{"formula": "SiP2N4S", "sg": "P-3, no. 147", "xc": "r²SCAN+rVV10", "ρ_calc [g/cm3]": 2.78, "energy relative to competing phases [meV atom⁻¹]": 72, "cohesion energy [eV/atom]": 4.88}
{"formula": "InZr3N5", "sg": "P-1", "xc": "r²SCAN+rVV10", "ρ_calc [g/cm3]": 6.28, "energy relative to competing phases [meV atom⁻¹]": 65, "cohesion energy [eV/atom]": 6.38}
{"formula": "CaAs2Se4", "sg": "P21/c, no. 14", "xc": "r2SCAN meta-GGA", "ρ_calc [g/cm3]": 4.30, "energy relative to competing phases [meV atom⁻¹]": 34, "cohesion energy [eV/atom]": 3.29}
{"formula": "LiTiMoS4", "sg": "Imma, no. 74", "xc": "r2SCAN meta-GGA", "ρ_calc [g/cm3]": 3.51, "energy relative to competing phases [meV atom⁻¹]": 121, "cohesion energy [eV/atom]": 4.62}
{"formula": "Ga2GeSi2Te3", "sg": "P-3m1, no. 164", "xc": "optB86b-vdW", "ρ_calc [g/cm3]": 4.96, "energy relative to competing phases [meV atom⁻¹]": 27}
{"formula": "AgCu3Ni2Ge2S8", "sg": "P2, no. 3", "xc": "r2SCAN meta-GGA", "ρ_calc [g/cm3]": 4.55, "cohesion energy [eV/atom]": 3.84, "density of states at the Fermi level [per eV per atom]": 0.102}
{"formula": "BiNbO4", "sg": "P213, no. 198", "xc": "r2SCAN meta-GGA", "ρ_calc [g/cm3]": 6.37, "energy relative to competing phases [meV atom⁻¹]": 106, "cohesion energy [eV/atom]": 5.54, "measured": "BiNbO4 (phase not stated): density 7.297 g/cm³ (from XRD lattice parameters)"}
{"formula": "LaNdMn2As2Te2", "sg": "P3m1, no. 156", "xc": "r²SCAN+rVV10", "ρ_calc [g/cm3]": 5.77, "energy relative to competing phases [meV atom⁻¹]": 127}
{"formula": "BaHfWO6", "sg": "P212121, no. 19", "xc": "r2SCAN meta-GGA", "ρ_calc [g/cm3]": 7.68, "energy relative to competing phases [meV atom⁻¹]": 44, "cohesion energy [eV/atom]": 6.85}
{"formula": "FeAl", "sg": "Imma, no. 74", "xc": "revTPSS", "ρ_calc [g/cm3]": 5.58, "density of states at the Fermi level [per eV per atom]": 0.49, "measured": "FeAl (Pm-3m): density 5.56 g/cm³"}
{"formula": "PdSi6", "sg": "R-3m, no. 166", "xc": "r2SCAN meta-GGA", "ρ_calc [g/cm3]": 3.54, "energy relative to competing phases [meV atom⁻¹]": 222, "cohesion energy [eV/atom]": 4.51, "density of states at the Fermi level [per eV per atom]": 0.13}
{"formula": "LiFeP2O7", "sg": "P-1, no. 2", "xc": "r2SCAN meta-GGA", "ρ_calc [g/cm3]": 3.12, "energy relative to competing phases [meV atom⁻¹]": 46, "cohesion energy [eV/atom]": 5.24}
{"formula": "MgMnScO4", "sg": "P212121, no. 19", "xc": "r²SCAN+U", "ρ_calc [g/cm3]": 3.96, "energy relative to competing phases [meV atom⁻¹]": 39}
{"formula": "CaBiFeO4", "sg": "P212121", "xc": "r²SCAN+U", "ρ_calc [g/cm3]": 6.55, "energy relative to competing phases [meV atom⁻¹]": 45}
{"formula": "CuFeO3", "sg": "R-3, no. 148", "xc": "r²SCAN+U", "ρ_calc [g/cm3]": 5.69, "energy relative to competing phases [meV atom⁻¹]": 79}
{"formula": "ZrNiAg2", "sg": "Pmmm", "xc": "r2SCAN meta-GGA", "ρ_calc [g/cm3]": 8.91, "energy relative to competing phases [meV atom⁻¹]": 28, "cohesion energy [eV/atom]": 4.22, "density of states at the Fermi level [per eV per atom]": 0.49}